dissociation of Al(N(CH3)2)3Cl* into Al(N(CH3)2)3* and Cl* on Al/Sc-terminated Al3Sc(111)
functional: harmonic transition-state theory on RPBE//rev-vdW-DF2
log10 of the forward rate constant in s⁻¹ (200 °C): 10.7
log10 of the forward rate constant in s⁻¹ (300 °C): 11.4
log10 of the forward rate constant in s⁻¹ (400 °C): 11.9
log10 of the backward rate constant in s⁻¹ (300 °C, per site at unit coverages): 5.5

•C≡Si3 defect near the SiO2/4H-SiC(11-20) interface, Δz = 0.9 Å into 4H-SiC from interface 2
functional: r²SCAN
remark: one site in one model; the same calculation in HSE06 failed its lab check
transition level above valence band of 4H-SiC (0/-1): 1.57 eV

CoO(CH2CHCH2)* → Co(CH2CHCH2)* + O* on Co(0001)
functional: rev-vdW-DF2
Co-O distance in the transition state (breaking bond): 2.60 Å
magnitude of the transition state's imaginary frequency (rigid slab): 82 cm-1
net Bader charge on the adsorbate in the transition state: -1.09 e
zero-point correction to the forward barrier: -0.02 eV

amorphous In-Ga-Zn oxide (In:Ga:Zn = 5:1:3), O atom (bonded to 2 In and 2 Zn at 1.92 to 2.31 Å), defect-free, quenched sample 3
functional: HSE06 on r2SCAN geometries
remark: such values missed their lab check; a learned potential made the glass; the sign means little, as η is near 1
quadrupole coupling C_Q of ¹⁷O: -3.23 MHz

hexagonal boron nitride, Y on the B site
functional: DD-RSH-CAM
zero phonon line (electron capture at charge +1): 5.42 eV
relaxation energy (electron capture at charge +1): 0.81 eV
mean phonon energy (electron capture at charge +1): 117 meV
lower bound on the Huang Rhys factor (electron capture at charge +1): 6.9
classical barrier to nonradiative capture (electron capture at charge +1): 6.55 eV
emission peak if radiative (electron capture at charge +1): 4.61 eV

silicon oxidation by aqueous Br2 in the cluster approximation (Si-Si bond of Si(OH)3-SiH3), microsolvated by 3 additional waters, 1 mol/L etchant, concerted oxidation
functional: ωB97M-V/SMD//B3LYP-D4
remark: this method missed its lab check; a structure keeps a stray imaginary mode
Gibbs energy of the reactant complex relative to the separated reactants (25 °C): 25.3 kJ/mol

a-SiO2 with a surface OH coverage of 4.1 per nm², reaction O-[C5H13O2Si]* + HfI4 → O-HfI3* + [C5H13O2Si]I at a full inhibitor layer of trimethoxy(propyl)silane (bound by Si(nPr)(OMe)3 + H* → SiC5H13O2* + CH4O; 2.8 per nm²), less one molecule per cell,, cell footprint 1.45 nm², gas pressure set to 10 Pa
functional: transition-state theory on optB88-vdW//r2SCAN+rVV10
remark: not checked against measurements; one patch of a glass that a learned potential made; the slab has a lower form; with estimated vibrations
log10 of the net rate per site in s⁻¹, ignoring competing reactions (150 °C): -12.0
log10 of the net rate per site in s⁻¹, ignoring competing reactions (250 °C): -7.5
log10 of the net rate per site in s⁻¹, ignoring competing reactions (350 °C): -6.3

monolayer of WS2, recoil ejection of S from the surface, kick 25° from the outward normal at a random open azimuth to the S atom, which has 3 S-W bonds to the surface and is outermost, 1.39 nm² cell at 0 K, one trajectory after a recoil of 6.614 eV
functional: r2SCAN molecular dynamics
greatest force pulling the S back: 4.34 eV/Å
rise of the S at the greatest force: 0.63 Å
angle of its flight from the normal (as the S comes clear): 46 degrees
kinetic energy of its lateral motion (as the S comes clear): 0.06 eV
kinetic energy of the slab (as the S comes clear): 0.29 eV
largest displacement in the slab (as the S comes clear): 0.23 Å

atomic Cl adsorbed on Co/Si-terminated CoSi(100)
functional: detailed balance with unit sticking on RPBE//rev-vdW-DF2
remark: the same calculation in rev-vdW-DF2 missed its lab check on binding energies
log10 of the desorption rate constant in s⁻¹ (200 °C): -17.4
log10 of the desorption rate constant in s⁻¹ (300 °C): -11.8
log10 of the desorption rate constant in s⁻¹ (400 °C): -8.0

SiGe [F-43m], Si primary knock-on atom (PKA), primary knock-on atom with 4 bonds to Ge, initial kinetic energy 10.9 eV, directed along [0.34 0.92 -1], 49° from head-on with a bonded neighbor, aimed 1.0 Å wide of the Si atom 3.8 Å ahead, one 144-atom simulation at 0 K
functional: r2SCAN molecular dynamics
potential energy over the perfect crystal's (at 3.92 fs): 0.62 eV
potential energy over the perfect crystal's (at 5.26 fs): 1.05 eV
potential energy over the perfect crystal's (at 8.03 fs): 2.06 eV
potential energy over the perfect crystal's (at 10.97 fs): 3.05 eV
potential energy over the perfect crystal's (at 17.36 fs): 3.81 eV
potential energy over the perfect crystal's (at 25.86 fs): 4.39 eV

a-In-Zn-O (cation ratio In:Zn = 1:3), metal atom (of those within 4 Å) whose 1s level changes most at interstitial H (charge +1)
functional: HSE06 ΔSCF on r2SCAN geometries
remark: not checked against measurements; a learned potential made the glass; some sites include a lasting rearrangement of the glass
scatter (1σ) of the core-level Zn 2p binding-energy shift (over 15 sites where that is Zn): 0.35 eV

bare C54-TiSi2(001), reaction H2 → H* + H*, 1.57 nm² cell, gas at 10 Pa
functional: transition-state theory on optB88-vdW//r2SCAN+rVV10
remark: r2SCAN+rVV10 missed its lab check on barriers; assumes that the H is carried off; the slab has a lower form
log10 of the net rate per site in s⁻¹, ignoring competing reactions (150 °C): 2.2
log10 of the net rate per site in s⁻¹, ignoring competing reactions (250 °C): 2.3
log10 of the net rate per site in s⁻¹, ignoring competing reactions (350 °C): 2.4
log10 of the net rate per site in s⁻¹, ignoring competing reactions (450 °C): 2.4

O-assisted conversion of the EtCp ligand on Ru(10-11) (EtCp* + O* → cyclo[C(CHCH3)CHCHCHCH]* + OH*)
functional: RPBE//rev-vdW-DF2
remark: not checked against measurements
reaction energy (each species adsorbed separately): 0.08 eV

CsCl-type PdIn
functional: r²SCAN
remark: not checked against measurements
squared Drude plasma energy: 64.1 eV²

InGaZnO4 [P2/m], Os on Ga's site, with its cations ordered, net spin 1 μB at charge +2 and 0 μB at charge +1
functional: HISS + one-dimensional multiphonon theory with HSE06 coupling
remark: the spin is unsure; from an extrapolated curve; such values missed their lab check badly, and real capture can be far faster
direct multiphonon capture cross-section at 300 K (hole capture at charge +1): 1.1e-24 cm²

borosilicate glass with four B to 15 Si (modelled as Si30B8O72), reaction Si-O + HF → Si-F + H-O of one molecule with one Si-O bond, at one 1.62 Å bond picked for a low transition state, with the attacked Si bonded to 4 O, and the leaving O to 2 Si at an angle of 130° to the bond
functional: PBE0-D3(BJ) on r2SCAN+rVV10 geometries
remark: the same calculation in r2SCAN+rVV10 missed its lab check on reaction energies; the glass is a bond-switching model; the attacked bond doesn't fully break
reaction energy (from the free gas and the empty glass, negative if favourable): 0.32 eV